Within hybrid DFT (HSE06), B on C's site next to interstitial F in 4H-SiC (P63mc) (4H polytype, charge +1, spin 1/2, on the quasi-cubic site of C, about Cs symmetry, nucleus: C with 4 Si at 1.89 to 1.90 Å, 3.05 Å from the atom with the most spin, mean of 2 alike) is found to have a principal ¹³C hyperfine value (smallest in size) of 7.21 MHz, a principal ¹³C hyperfine value (middle in size) of 7.43 MHz, a principal ¹³C hyperfine value (largest in size) of 22.8 MHz and a core-polarization part of the isotropic ¹³C hyperfine coupling of -5.60 MHz.

Within CCSD(T)//ωB97X-D3(BJ), the Cl⁻ + PtCl⁺ ion-pair channel of gas-phase PtCl2 under electron impact (remark: not checked against measurements) is found to have a thermochemical threshold energy at 0 K of 9.58 eV.

An O atom (bonded to 2 Ga and 1 Zn at 1.87 to 1.99 Å) in InGaZnO4 (amorphous, low density, 5.24 g/cm³) (pristine structure from quench run 2) was studied in DFT (r2SCAN) (remark: such values missed their lab check; a learned potential made the glass; the sign means little, as η is near 1), where its quadrupole coupling C_Q of ¹⁷O equals 4.02 MHz and its field-gradient asymmetry η equals 0.98.

Diffusion of O-site N via O vacancies in ferroelectric orthorhombic hafnium(IV) oxide (path: the lowest for long-range travel along one line, charge +1) was studied in hybrid DFT (HSE06) (remark: a rival form or path lies close; not checked against measurements), where its lowest principal value of the saddle's elastic dipole less the ground state's orientation average (positive if it expands the crystal) equals -11.8 eV, its middle principal value of the saddle's elastic dipole less the ground state's orientation average (positive if it expands the crystal) equals 8.9 eV and its highest principal value of the saddle's elastic dipole less the ground state's orientation average (positive if it expands the crystal) equals 12.3 eV.

Within ωB97M-V/SMD//B3LYP-D4, the transition state in the aqueous cleavage of the Ge-H bond of Ge(GeH3)3-H (a cluster model of germanium) by HF (3 further explicit waters, etchant at 1 mol/L, direct path with no adduct; at this point: Ge-F forms, Ge-H breaks and H transfer) is found to have a Ge-H Wiberg bond order (bond to the leaving group) of 0.47, an intrinsic atomic orbital charge on the central Ge of 0.28 e, an intrinsic atomic orbital charge on the leaving H of -0.22 e and a Ge-F Wiberg bond order (forming bond) of 0.26.

Within RPBE//rev-vdW-DF2, cyclo[C(CCH)CCHCHCHCH]* → cyclo[C(C)CCHCHCHCH]* + CH* on the Ru(10-15) surface is found to have an activation barrier from the adsorbed reactant of 1.01 eV.

A C atom (bonded to H and 2 C, and to Ti of the surface; C-C 1.36 to 1.48 Å, C-surface Ti 2.74 Å; one of 2 alike) of intact adsorbed pyridine on bare TiN(100) (coverage 0.86 per nm²) was studied in RPBE ΔSCF on r2SCAN+rVV10 geometries (remark: not checked against measurements), where its core-level C 1s binding-energy shift (relative to C bonded to H and 2 C in gaseous pyridine, 1.39 and 1.39 Å from its heavy neighbours, after adding the adsorbate-free surface's work function) equals -3.61 eV.

a shorted capacitor of tetragonal (P4mm) BaTiO3 (001) between SrO-ended SrRuO3(001) electrodes (25 cation planes thick, ending in TiO2, cubic perovskite SrRuO3 strained to fit the film, abrupt single-domain model) was studied in r2SCAN+rVV10 (remark: not checked against measurements; a band edge is near the Fermi level in r2SCAN+rVV10, so carriers may spill into the film), where its out-of-plane zero-field polarization of the structure in the film's middle equals 26.8 μC/cm² and its electric displacement field in the film's middle equals 25.9 μC/cm².

the dissociative attachment process e + SiH2Br2 → H⁻ + SiHBr2 in the gas phase was studied in B2GP-PLYP-D3(BJ)//ωB97X-D3(BJ) (remark: not checked against measurements), where its thermochemical threshold energy at 0 K equals 3.19 eV.

the (21-34) twin boundary in WC-type WC was studied in DFT (r2SCAN), where its shortest C-C distance equals 1.53 Å, its shortest C-W distance equals 1.98 Å and its shortest W-W distance equals 2.55 Å.

Within r2SCAN ΔSCF on r2SCAN+rVV10 geometries, an O atom (bonded to S) of intact adsorbed MeSO3H on dried amorphous SiO2 surface with strained, exposed Si and a free OH density of 1.4 nm⁻² (θ = 0.69 nm⁻²) (remark: its lab check passed, but had no case like this; one small patch, and a learned potential made the glass; the surface is metastable, as it has a lower form; at best metastable, as a reacted form is lower) is found to have a core-level O 1s binding energy (from the vacuum level of the adsorbate-free surface, calibrated to one measured line) of 538.99 eV, a core-level O 1s binding-energy shift (relative to the substrate's own line) of 0.83 eV, an initial-state part of the O 1s shift (relative to the substrate's own line) of 0.67 eV and a final-state (screening) part of the O 1s shift (relative to the substrate's own line) of 0.16 eV.

the gas-phase dissociative electron attachment e⁻ + Si(NMe2)(OEt) → Si(OEt) + NMe2⁻ was studied in ωB97M-V//ωB97X-D3(BJ) (remark: not checked against measurements), where its thermochemical threshold energy at 0 K equals 3.53 eV.

Within RPBE-D3//r2SCAN+rVV10, SiH4 adsorbed on bare Ge(111), with adatoms and rest atoms (2×2) (coverage 0.60 per nm², intact) (remark: the same calculation in r2SCAN+rVV10 missed its lab check) is found to have an adsorption energy (negative if bound) of -0.23 eV.

Within LAK on r2SCAN geometries, arsenic-doped Si3Ge (P-4m2) containing 2.5×10²⁰ cm⁻³ of substitutional As_Si (0.694% of that sublattice) (ordered alloy, periodic array of neutral dopants, site beside 2 Si and 2 Ge, at the undoped r2SCAN lattice, site symmetry mm2, no spin-orbit coupling) (remark: not checked against measurements; another form is close in energy, and other methods may prefer it; the sampled k-points may miss some valleys) is found to have a Fermi level above the conduction band edge of 0.223 eV.

Within DD-r2SCAN, O on P's site in zinc-blende GaP (F-43m) (in its lowest form at each charge) (remark: not checked against measurements) is found to have a transition level above valence band (0/-1) of 1.50 eV, a pressure coefficient of the transition level's height above the valence band (0/-1) of -19 meV/GPa and a pressure coefficient of the transition level's depth below the conduction band (0/-1) of 1 meV/GPa.

LuCu4Al8 (I4/mmm, tetragonal) (r2SCAN-relaxed structure) was studied in LAK + Boltzmann transport with a constant relaxation time (remark: the same calculation in r2SCAN missed its lab check on Hall coefficients for a constant mean free path; a component's sign depends on the scattering that is assumed), where its ordinary weak-field Hall coefficient at 295 K (negative if electron-like) (field along a) equals 5.13 ×10⁻¹⁰ m³/C, its ordinary weak-field Hall coefficient at 295 K (negative if electron-like) (field along c) equals 2.47 ×10⁻¹⁰ m³/C and its ordinary weak-field Hall coefficient at 295 K (negative if electron-like) (averaged over directions) equals 4.24 ×10⁻¹⁰ m³/C.

Within r2SCAN ΔSCF on r2SCAN+rVV10 geometries, a surface Al atom (bonded to 3 O, and to Cl of the adsorbate; 0.4 Å above the adsorbate-free surface's top heavy atom) beside reacted BCl3 (split into BCl2 (on Al and O) and Cl (on Al)) on pristine (0001) facet of α-phase Al2O3 (θ = 0.73 nm⁻²) (remark: its lab check passed, but had no case like this; other products may be lower) is found to have a core-level Al 2p3/2 binding-energy shift (relative to the substrate's own line) of 0.77 eV, an initial-state part of the Al 2p3/2 shift (relative to the substrate's own line) of 0.48 eV and a final-state (screening) part of the Al 2p3/2 shift (relative to the substrate's own line) of 0.29 eV.

Within PBE0-D3(BJ)//ωB97X-D3(BJ), gaseous PtOF (name: fluorooxoplatinum) (remark: not checked against measurements) is found to have an anion vertical detachment energy of 3.57 eV.

cleavage of the SeO(OH)–O bond in gas-phase SeO2(OH) was studied in ωB97M-V//ωB97X-D3(BJ) (remark: not checked against measurements), where its bond dissociation energy at 0 K equals 2.43 eV.

an isolated molybdenum adatom on the (111) surface of copper subjected to 1.5% tensile biaxial strain was studied in r2SCAN+rVV10 (remark: not checked against measurements), where its hopping diffusion barrier in the easiest direction equals 0.024 eV.

In-substituted Al0.83Sc0.17N in the layered hexagonal phase, kept flat, with In at 8.33% cation-site occupancy (stress-free, Al36Sc8In4N48 SQS supercell, one configuration) was studied in DFT (LDA) (remark: not checked against measurements), where its energy relative to the wurtzite phase equals 142.6 meV per formula unit.

Within r2SCAN-D4//ωB97X-D3(BJ), the reactant complex of the gas-phase ligand exchange Rh(acac)(cod) + Zn(C2H5)2 → Rh(C2H5)(cod) + Zn(C2H5)(acac) (singlet; acac: acetylacetonate, cod: 1,5-cyclooctadiene) (remark: not checked against measurements) is found to have an enthalpy at 298 K relative to the separated reactants of -42.0 kJ/mol.

Within DFT (r2SCAN), the recoil ejection of Se from the surface of WSe2 (monolayer) (1.51 nm² slab at 0 K, outermost Se launched along the outward normal, 3 bonds to substrate W) is found to have a mean length of its Se-W bonds to the surface (before the kick) of 2.53 Å, a Bader charge of the kicked Se (before the kick) of -0.50 e and a mean Bader charge of the W bonded to it (before the kick) of 0.99 e.

Within DD-RSH-CAM, a Hf dopant on a Pb site (Hf_Pb) in tetragonal lead(II) titanate is found to have a distance from the Hf atom to its nearest neighbour, O (charge +2) of 2.14 Å, a displacement of the Hf atom from the lattice site (charge +2) of 0.24 Å, a distance from the Hf atom to its nearest neighbour, O (charge +1) of 2.16 Å and a displacement of the Hf atom from the lattice site (charge +1) of 0.24 Å.

the reaction chain-C6* → 2 CCC* on Si-terminated PtSi(011) (axes b < a < c) (chain-C6: a chain of bare carbon atoms) was studied in optB88-vdW//rev-vdW-DF2 (remark: the same calculation in rev-vdW-DF2 missed its lab check), where its activation barrier from the adsorbed reactant equals 1.96 eV.

Within rev-vdW-DF2//r2SCAN+rVV10, the reaction [C5H14NSi]* + SiH(NMe2)3 → NMe2* + [C5H14NSi]SiH(NMe2)2* (SiH(NMe2)3 = tris(dimethylamino)silane) at a full inhibitor layer of (dimethylamino)trimethylsilane (bound by SiMe3(NMe2) → SiC5H14N* + ½ H2; 2.0 per nm²) on bare W(110) surface (1.48 nm² of surface per supercell) (remark: not checked against measurements; from a constrained structure, not a true saddle) is found to have a transition-state energy (relative to the separated reactants) of 3.51 eV and an activation barrier (from the adsorbed state) of 4.08 eV.

HfCl4 adsorbed on a full inhibitor layer of trimethoxy(propyl)silane (bound by Si(nPr)(OMe)3 + H* → SiC5H13O2* + CH4O; 2.0 per nm²) on amorphous TiO2 surface with an OH density of 4.1 nm⁻² (1.46 nm² of surface per supercell) was studied in r2SCAN+rVV10 (remark: not checked against measurements; it binds more strongly between the inhibitors; one patch of a glass that a learned potential made), where its molecular adsorption energy (negative if bound) equals -1.51 eV.

SiHI3_ads → SiHI2_ads + I_ads on silicon-terminated TaSi2(10-12) was studied in rev-vdW-DF2 (remark: this method missed its lab check), where its activation barrier from the adsorbed reactant equals 0.17 eV and its energy of the transition state relative to the gas-phase reactant equals -0.51 eV.

InGaZnO4 (R3m) with W on 25% of the Ga sites (3.1×10²¹ cm⁻³) (crystal with Ga and Zn in separate layers, periodic array of neutral dopants, at the undoped r2SCAN lattice, site symmetry m, no spin-orbit coupling) was studied in LAK on r2SCAN geometries (remark: not checked against measurements; another form is close in energy, and other methods may prefer it; its carriers are neither clearly free nor bound), where its mean energy of the lowest majority-spin W d level in the conduction band (above the valence band edge) equals 2.37 eV, its bottom of the lowest majority-spin W d level in the conduction band (above the valence band edge) equals 2.00 eV, its top of the lowest majority-spin W d level in the conduction band (above the valence band edge) equals 2.50 eV, its filling of the lowest majority-spin W d level in the conduction band equals 100 % and its share on W of the lowest majority-spin W d level in the conduction band equals 69 %.

an adlayer of C6H6 on Si-terminated tetragonal MoSi2(112) (1.24 nm² cell) was studied in r2SCAN+rVV10//rev-vdW-DF2 (remark: not checked against measurements; the surface itself rearranges; at best metastable in rev-vdW-DF2; a forced packing, past saturation; lies above a mixture of thinner and denser layers in rev-vdW-DF2), where its mean adsorption energy per adsorbate (negative if bound) (2.4 per nm²) equals 0.90 eV.

Within r2SCAN+rVV10, zinc blende Zn0.67Mg0.33O with uncompensated vacancies on 2.08% of the O sites (stress-free, Zn32Mg16O47 SQS supercell, one configuration) is found to have an effective coordination number of Zn of 3.9, a mean bond length of Zn of 1.971 Å, an effective coordination number of Mg of 4.0, a mean bond length of Mg of 1.958 Å, an effective coordination number of O of 4.0 and a mean bond length of O of 1.966 Å.

Within PBEsol ΔSCF on r2SCAN+rVV10 geometries, an Al atom (in C4H10AlO; bonded to O and C, and to Si of the surface) of the adsorbed product of the step Si-H* + AlMe2(OiPr) → Si-AlMe(OiPr)* + CH4 on H-terminated Si(100)-(2×1) (one H per dimer atom) (θ = 0.85 nm⁻²) (remark: its lab check passed, but had no case like this; its calibration, in a metal, may not carry over; the product may have lower forms) is found to have a core-level Al 2p3/2 binding energy (from the vacuum level of the adsorbate-free surface, calibrated to one measured line) of 78.09 eV.